Simulation summary

Within PBEsol+SOC, orthorhombic Ti$_{2}$HfC (Cmmm) is found to have a density of electronic states g(E) within roughly 0.2 eV on either side of the Fermi level of 0.819 states/eV per atom.
cubic MoVW$_{2}$ (Fm$\bar{3}$m) was studied in GW (G0W0 from PBEsol), where its density of electronic states g(E) within roughly 0.2 eV on either side of the Fermi level equals 0.370 states/eV per atom and its average Fermi velocity equals 6.909 10⁵ m/s.
Within r2SCAN, tetragonal Zn$_{2}$Ta (I4/mmm) is found to have a density of electronic states g(E) within roughly 0.2 eV on either side of the Fermi level of 0.281 states/eV per atom, an average Fermi velocity of 7.380 10⁵ m/s, a free-carrier plasma energy averaged over all directions of 5.478 eV, an ω$_{p}$ (basal plane) of 6.249 eV, a bare c-axis plasma frequency ω$_{p}$,c of 3.453 eV and a (ρλ)_avg over directions of 13.36 10⁻¹⁶ Ω m².
Within r2SCAN, HfRhCo4 (F-43m) is found to have a density of electronic states g(E) within roughly 0.2 eV on either side of the Fermi level of 0.874 states/eV per atom, a spin polarization near the Fermi level of -54.76 % and a maximum local spin moment of 1.835 Bohr magnetons.
Within r2SCAN+SOC, monoclinic Hf$_{4}$Si$_{3}$Ge (Pm) (constrained to the Pt$_{4}$Si$_{3}$Ge lattice) is found to have a density of electronic states g(E) within roughly 0.2 eV on either side of the Fermi level of 0.250 states/eV per atom.
Within PBEsol, tetragonal W$_{3}$Mo$_{2}$Ta (P4/mmm) (constrained to the TaNb$_{2}$W$_{3}$ lattice) is found to have a density of electronic states g(E) within roughly 0.2 eV on either side of the Fermi level of 0.461 states/eV per atom, a free-carrier plasma energy averaged over all directions of 6.699 eV, an ω$_{p}$ (basal plane) of 6.751 eV, a bare c-axis plasma frequency ω$_{p}$,c of 6.592 eV, a (ρλ)_avg over directions of 9.284 10⁻¹⁶ Ω m² and a ρ$_{0λ}$ within the basal plane of 9.336 10⁻¹⁶ Ω m².
Within PBEsol, PdSi2 (I4/mcm) is found to have a density of electronic states g(E) within roughly 0.2 eV on either side of the Fermi level of 0.362 states/eV per atom, an arithmetic mean of the Voigt and Reuss shear moduli of 34.01 GPa, a Hill-averaged Young's modulus of 94.94 GPa, an elastic modulus C$_{11}$ of 273.1 GPa, an elastic modulus C$_{12}$ of 90.67 GPa and an elastic modulus C$_{13}$ of 102.0 GPa.
orthorhombic Ni$_{4}$Fe (Immm) ((100) plane strained biaxially by +3%) was studied in PBEsol, where its density of electronic states g(E) within roughly 0.2 eV on either side of the Fermi level equals 1.209 states/eV per atom, its spin polarization near the Fermi level equals -72.20 %, its maximum local spin moment equals 2.736 Bohr magnetons, its E$_{strain}$ equals 25.17 meV per atom and its average of the two in-plane principal stresses (tension taken as positive) equals 12.14 GPa.
Within LDA, tetragonal Ti$_{2}$BaP$_{2}$ (I4/mmm) is found to have a density of electronic states g(E) within roughly 0.2 eV on either side of the Fermi level of 0.882 states/eV per atom.
Within HSE06, tetragonal GaCu$_{2}$Ti (P4/mmm) is found to have a density of electronic states g(E) within roughly 0.2 eV on either side of the Fermi level of 0.696 states/eV per atom and an average Fermi velocity of 4.336 10⁵ m/s.
TiNbC (R-3m) was studied in SG4, where its density of electronic states g(E) within roughly 0.2 eV on either side of the Fermi level equals 0.639 states/eV per atom.
Within LDA, monoclinic Al$_{3}$V$_{2}$ (C2/m) (+1% uniaxial deformation along [001]) is found to have a density of electronic states g(E) within roughly 0.2 eV on either side of the Fermi level of 0.421 states/eV per atom.
trigonal Sn$_{2}$S$_{2}$SeTe (P3m1) (-1% uniaxial deformation along [1$\bar{1}$00]) was studied in vdW-DF-cx, where its density of electronic states g(E) within roughly 0.2 eV on either side of the Fermi level equals 0.249 states/eV per atom, its E$_{strain}$ equals 0.551 meV per atom and its uniaxial normal stress (compression negative) equals -0.639 GPa.
CoCu2In2 (P3m1) was studied in HSE12s, where its density of electronic states g(E) within roughly 0.2 eV on either side of the Fermi level equals 0.235 states/eV per atom and its spin polarization near the Fermi level equals -9.80 %.
trigonal Bi$_{2}$Ag$_{2}$LaSr (P$\bar{3}$m1) was studied in LDA, where its density of electronic states g(E) within roughly 0.2 eV on either side of the Fermi level equals 0.428 states/eV per atom.
Within HSE06, Tl4SbBi3 (P-43m) (on the lattice of In4SbBi3) is found to have a density of electronic states g(E) within roughly 0.2 eV on either side of the Fermi level of 0.106 states/eV per atom.